* hydrogen diffusion along the CSL heterointerface of Cu(111) and β-phase Si$_{3}$N$_{4}$(0001), 9:1 heterointerface supercell, azimuthal angle 0°, misfit strain of -0.3% and -0.3% accommodated in Si$_{3}$N$_{4}$: DFT-r2SCAN (remark: this method missed its lab check; an idealized interface) energy of the substitutional H above the most stable state of H there 0.48 eV, energy of the interstitial H above the most stable state of H there 0.00 eV
* interfacial diffusion of H at the Mo(110)/TiN(111) coincidence interface with N-terminated TiN, 14:13 heterointerface supercell, azimuthal angle 0.8°, misfit strain of 0.2% and -2.7% accommodated in TiN: RPBE (remark: the same calculation in r2SCAN missed its lab check; an idealized interface) energy of the substitutional H above the most stable state of H there 0.96 eV, energy of the interstitial H above the most stable state of H there 0.00 eV